Computed values

r²SCAN gives yttrium-doped wurtzite GaN (8.33% of cation sites) (stress-free, one quasi-random Ga44Y4N48 cell) (remark: the same calculation in r2SCAN+rVV10 missed its lab check) an optical permittivity perpendicular to c of 5.58 and an optical permittivity along c of 5.72. r2SCAN+rVV10 gives wurtzite AlN with B on 12.5% of the cation sites (stress-free, one quasi-random Al42B6N48 cell) (remark: this method missed its lab check) an optical permittivity perpendicular to c of 4.30 and an optical permittivity along c of 4.49. r2SCAN+rVV10 predicts that wurtzite Al0.67Sc0.33N co-doped with Mg (8.33% of cation sites) and Si (8.33% of cation sites) (stress-free, one quasi-random Al24Sc16Si4Mg4N48 cell) (remark: this method missed its lab check) has an optical permittivity perpendicular to c of 4.99 and an optical permittivity along c of 5.24. HSE06 predicts that wurtzite AlN with B on 8.33% of the cation sites and Gd on 8.33% of the cation sites (stress-free, one quasi-random Al40B4Gd4N48 cell) (remark: the same calculation in r2SCAN+rVV10 missed its lab check) has an optical permittivity perpendicular to c of 4.53 and an optical permittivity along c of 4.61. HSE06 gives wurtzite AlN co-doped with B (16.7% of cation sites) and Lu (16.7% of cation sites) (stress-free, one quasi-random Al32B8Lu8N48 cell) (remark: the same calculation in r2SCAN+rVV10 missed its lab check) an optical permittivity perpendicular to c of 4.67 and an optical permittivity along c of 4.79. HSE06 predicts that wurtzite AlN co-doped with Ca (4.17% of cation sites) and Si (4.17% of cation sites) (stress-free, one quasi-random Al44Ca2Si2N48 cell) (remark: the same calculation in r2SCAN+rVV10 missed its lab check) has an optical permittivity perpendicular to c of 4.19 and an optical permittivity along c of 4.35. PBEsol gives w-GaN with 25% Sc on the cation sublattice, ordered as complete columns parallel to c (stress-free, Ga36Sc12N48 cell) (remark: the same calculation in r2SCAN+rVV10 missed its lab check) an optical permittivity perpendicular to c of 6.17 and an optical permittivity along c of 6.28. r2SCAN+rVV10 predicts that wurtzite Ga0.75Sc0.25N with Lu on 8.33% of the cation sites (stress-free, one quasi-random Ga32Sc12Lu4N48 cell) (remark: this method missed its lab check) has an optical permittivity perpendicular to c of 5.78 and an optical permittivity along c of 5.93. HSE06 predicts that hexagonal wurtzite Al0.67Sc0.33N having Zn on 18.8% of its cation sites and compensating vacancies on 6.25% of its N sites (stress-free, one quasi-random Al23Sc16Zn9N45 cell) (remark: the same calculation in r2SCAN+rVV10 missed its lab check) has an optical permittivity perpendicular to c of 4.88 and an optical permittivity along c of 5.18. LDA gives gallium-doped wurtzite Al0.67Sc0.33N (16.7% of cation sites) ((0001) film at -1% biaxial strain, one quasi-random Al24Sc16Ga8N48 cell) (remark: the same calculation in r2SCAN+rVV10 missed its lab check) an optical permittivity perpendicular to c of 5.53 and an optical permittivity along c of 5.80. r2SCAN+rVV10 predicts that wurtzite AlN co-doped with Zn (8.33% of cation sites) and Hf (8.33% of cation sites) ((0001) film at -1% biaxial strain, one quasi-random Al40Zn4Hf4N48 cell) (remark: this method missed its lab check) has an optical permittivity perpendicular to c of 4.60 and an optical permittivity along c of 4.89. r2SCAN+rVV10 predicts that hexagonal wurtzite Al0.67Sc0.33N having Be on 18.8% of its cation sites and compensating vacancies on 6.25% of its N sites (stress-free, one quasi-random Al23Sc16Be9N45 cell) (remark: this method missed its lab check) has an optical permittivity perpendicular to c of 5.00 and an optical permittivity along c of 5.26. r2SCAN+rVV10 gives wurtzite GaN with Zn on 2.08% of the cation sites and O on 2.08% of the anion sites (stress-free, one quasi-random Ga47ZnN47O cell) (remark: this method missed its lab check) an optical permittivity perpendicular to c of 5.37 and an optical permittivity along c of 5.53. r²SCAN gives wurtzite AlN with Ca on 8.33% of the cation sites and Ti on 8.33% of the cation sites ((0001) film at -3% biaxial strain, one quasi-random Al40Ca4Ti4N48 cell) (remark: the same calculation in r2SCAN+rVV10 missed its lab check) an optical permittivity perpendicular to c of 4.66 and an optical permittivity along c of 4.98. r2SCAN+rVV10 predicts that beryllium-doped wurtzite ZnO (41.7% of cation sites) (stress-free, one quasi-random Zn28Be20O48 cell) (remark: this method missed its lab check) has an optical permittivity perpendicular to c of 3.64 and an optical permittivity along c of 3.73. LDA gives boron-doped wurtzite AlN (4.17% of cation sites) ((0001) film at -1% biaxial strain, one quasi-random Al46B2N48 cell) (remark: the same calculation in r2SCAN+rVV10 missed its lab check) an optical permittivity perpendicular to c of 4.46 and an optical permittivity along c of 4.70.